Computed values

Crystal, System, Functional, Remark, NQCC C_Q for ¹⁷O [MHz]
amorphous In-Ga-Zn-O (In:Ga:Zn = 2:1:2), "O atom (bonded to 3 In and 1 Ga; 2.81 Å from the defect) at an O vacancy holding one H (charge -1; as H on metal; the missing O was bonded to 2 In and 1 Ga; nearest metals Ga at 1.6 Å, In at 1.6 Å, In at 2.8 Å, Ga at 3.2 Å and Zn at 3.5 Å)", HSE06 on r2SCAN geometries, "such values missed their lab check; a learned potential made the glass; it may ionize in a larger cell; metals trap two of the electrons, and in HSE06 such forms are almost never as stable as charge +1", 1.87